## Ca3Pd4Bi2 in C2/m
r2SCAN meta-GGA results
N(E_F): 0.26 per eV per atom

## C22H22CoN4O6 in No. 2
r2SCAN+rVV10 results
C24: 4.3 GPa
C25: -0.2 GPa
C26: -4.6 GPa
C34: -0.8 GPa
C35: 14.0 GPa
C36: -4.2 GPa

## Sr3Pb3Cu3O8Cl in Pm
r2SCAN+U+rVV10 results
average atomic basin volume of strontium from Bader analysis: 16.6 Å^3
average atomic basin volume of lead from Bader analysis: 22.5 Å^3
average atomic basin volume of copper from Bader analysis: 11.4 Å^3
average atomic basin volume of oxygen from Bader analysis: 13.3 Å^3
average atomic basin volume of chlorine from Bader analysis: 29.2 Å^3

## GaBi in No. 69
r2SCAN+rVV10 results
centroid of the occupied Bi 6p PDOS (E_F = 0): -2.76 eV

## K3In2Bi2 in Immm
r2SCAN+rVV10 results
average atomic basin volume of potassium from Bader analysis: 25.1 Å^3
average atomic basin volume of indium from Bader analysis: 38.2 Å^3
average atomic basin volume of bismuth from Bader analysis: 60.5 Å^3

## Ba2Rh4Si5 in No. 63
r2SCAN meta-GGA results
volume-normalised absorption cross-section of a small spherical particle in water over 400–700 nm: 12 μm²/μm³
volume-normalised absorption cross-section of a small spherical particle in water over 700–1350 nm: 3.9 μm²/μm³

## Rb4Ag3Cl10 in No. 139
r2SCAN+rVV10 results
Drude plasma energy ħΩ_p: 2.45 eV
Fermi velocity v_F (rms): 4.92 ×10⁵ m/s
bulk resistivity × electron mean free path: 45.5 ×10⁻¹⁶ Ω m²
lowest plasma frequency ω_p: 0.27 eV
largest principal plasma frequency: 3.00 eV
ρλ product along the best axis: 30.6 ×10⁻¹⁶ Ω m²

## KNaTcBr6 in No. 163
r2SCAN+rVV10 results
principal EFG component V_zz at the Br site: 33.8 ×10²¹ V/m²
η_Q(Br): 0.11
magnitude of C_Q(Br): 252 MHz
highest Br NQR frequency: 126 MHz

## Y6GaSn2 in No. 189
r2SCAN meta-GGA results
theoretical band gap including spin-orbit coupling: 0.00 eV

## RbAg2PSe4 in No. 121
r2SCAN+rVV10 results
E_form: -0.46 eV/atom

## TcH3C2O2Cl2 in No. 2
r2SCAN+rVV10 results
magnetization M: 0.00 μB/atom

## Ga2AlCrS6 in No. 15
r2SCAN shifted to the HSE06 gap results
theoretical optical absorption onset relative to E_g: 0.26 eV
lowest photon energy with direct absorption coefficient α_dir ≥ 10 μm⁻¹: 3.09 eV
linear absorption coefficient (direct transitions, 589 nm): 0.00 per μm
maximum theoretical PV efficiency for a 0.5-micrometer-thick absorber (direct absorption only): 11.3 %

## LaRhPdSnSb in No. 129
r2SCAN meta-GGA results
principal EFG component V_zz at the Pd site: 0.63 ×10²¹ V/m²
η_Q(Pd): 0.00
magnitude of C_Q(Pd): 10.1 MHz
highest Pd NQR frequency: 3.02 MHz
principal EFG component V_zz at the Sn site: -6.58 ×10²¹ V/m²
η_Q(Sn): 0.00

## BaRuPoO6 in No. 149
r2SCAN meta-GGA results
⟨q_Bader⟩(Ba): 1.71 e
⟨q_Bader⟩(Ru): 2.12 e
⟨q_Bader⟩(Po): 2.64 e
⟨q_Bader⟩(O): -1.08 e

## Cu2ZnO4 in No. 2
r2SCAN meta-GGA results
electron effective mass: 1.40 m_e

## PdPuO4 in No. 14
r2SCAN meta-GGA results
electron mass parallel to the c-axis: 1.9 m_e
electron effective mass along b: 2.8 m_e
effective electron mass along a*: 42 m_e

## C5H16N2O11S2U in No. 2
r2SCAN+rVV10 results
modulus of rigidity (G): 14.5 GPa
E: 37.8 GPa
Poisson ratio: 0.31
mass per unit volume: 2.99 g/cm3
hydrostatic bulk modulus: 29.8 GPa
universal elastic anisotropy (A_U): 1.5

## Hf2Co2Sn in No. 65
r2SCAN meta-GGA results
volume: 17.4 Å3/atom

## Ca2Ag2US6 in No. 12
r2SCAN+rVV10 results
hull distance: 63 meV per atom
atomization energy per atom: 4.58 eV/atom
mass per unit volume: 4.63 g/cm3
formation enthalpy with spin-orbit coupling: -1.396 eV/atom

## Nb2WSe2S4 in No. 8
r2SCAN+rVV10 results
Drude plasma energy ħΩ_p: 2.62 eV
Fermi velocity v_F (rms): 2.95 ×10⁵ m/s
bulk resistivity × electron mean free path: 21.9 ×10⁻¹⁶ Ω m²
lowest plasma frequency ω_p: 0.40 eV
largest principal plasma frequency: 3.20 eV
ρλ product along the best axis: 14.7 ×10⁻¹⁶ Ω m²

## KHf4CN4 in No. 166
r2SCAN meta-GGA results
NN Hf–N separation: 2.11 Å
NN Hf–C separation: 2.28 Å
NN K–N separation: 2.84 Å

## Sc6BiSb2Te3 in No. 12
r2SCAN+rVV10 results
Sc 3d orbital occupancy per atom: 1.9
centroid of the occupied Sc 3d PDOS (E_F = 0): -2.79 eV
Bi 6s orbital occupancy per atom: 1.7
centroid of the occupied Bi 6s PDOS (E_F = 0): -11.62 eV
Bi 6p orbital occupancy per atom: 4.0
centroid of the occupied Bi 6p PDOS (E_F = 0): -3.00 eV

## BaSrGe3 in No. 63
r2SCAN meta-GGA results
450 nm reflectance: 39 %
550 nm reflectance: 37 %
633 nm reflectance: 43 %
650 nm reflectance: 44 %

## V4Sn2CN in P-3m1
r2SCAN meta-GGA results
C 2p orbital occupancy per atom: 3.3
centroid of the occupied C 2p PDOS (E_F = 0): -4.42 eV
N 2p orbital occupancy per atom: 4.2
centroid of the occupied N 2p PDOS (E_F = 0): -5.91 eV

## YCoRhSi2 in No. 119
r2SCAN meta-GGA results
Y 4d orbital occupancy per atom: 2.2
centroid of the occupied Y 4d PDOS (E_F = 0): -2.99 eV
Co 3d orbital occupancy per atom: 8.0
centroid of the occupied Co 3d PDOS (E_F = 0): -1.95 eV
Rh 4d orbital occupancy per atom: 8.4
centroid of the occupied Rh 4d PDOS (E_F = 0): -3.71 eV

## KTaSBr4 in C2
r2SCAN+rVV10 results
NN Ta–S separation: 2.17 Å
NN Ta–Br separation: 2.53 Å
NN K–Br separation: 3.47 Å

## C7H6BrNO in P212121
r2SCAN+rVV10 shifted to the HSE06 gap results
zero-frequency electronic refractive index: 1.88
high-frequency relative permittivity: 3.53
refractive index at a wavelength of 589 nm: 1.95
birefringence Δn at long wavelengths: 0.233
birefringence at 589 nm: 0.297
ν_d: 14

## NpSn2F8 in C2/m
r2SCAN+rVV10 shifted to the HSE06 gap results
lowest photon energy with direct absorption coefficient α_dir ≥ 1 μm⁻¹: 3.49 eV
theoretical optical absorption onset relative to E_g: 0.18 eV
lowest photon energy with direct absorption coefficient α_dir ≥ 10 μm⁻¹: 4.40 eV
linear absorption coefficient (direct transitions, 589 nm): 0.00 per μm
maximum theoretical PV efficiency for a 0.5-micrometer-thick absorber (direct absorption only): 1.3 %

## ZnInGa in No. 216
r2SCAN meta-GGA results
Zn 3d PDOS at E_F (states/eV/Zn atom): 0.013
In 5s PDOS at E_F (states/eV/In atom): 0.10
In 5p PDOS at E_F (states/eV/In atom): 0.32
Ga 4s PDOS at E_F (states/eV/Ga atom): 0.093
Ga 4p PDOS at E_F (states/eV/Ga atom): 0.36

## V(SO4)2Cl in No. 12
r2SCAN+rVV10 results
electron effective mass: 2.90 m_e

## C4H3BF2LiNO4 in No. 62
r2SCAN+rVV10 results
bulk elastic modulus: 17 GPa

## Ba3Sr2Al5Sn in No. 187
r2SCAN meta-GGA results
L*: 77
a* (CIELAB colour): 2
colour coordinate b*: 6
chroma in the CIE L*a*b* colour space: 6